DFT results

A 2D slab of 1T-SnSSe (2 ML) was studied in PBE+D3 (remark: doubtful), where its ionization energy equals 6.30 eV.
The (010) surface plane of LiCa4GaAs4 (Cm, no. 8) (film 8.5 angstroms in thickness) was studied in HSE06@PBE, where its ionization energy equals 4.14 eV.
Within r2SCAN+rVV10, a 2D slab of ordered HfSnSe1.5S2.5 (Cm, no. 8) (2 ML) (remark: doubtful) is found to have an ionization energy of 6.42 eV.
Within HSE06@PBE, a 2D slab of ordered MgCl0.5Br1.5 (P2/m, no. 10) (1L) is found to have an ionization energy of 8.12 eV.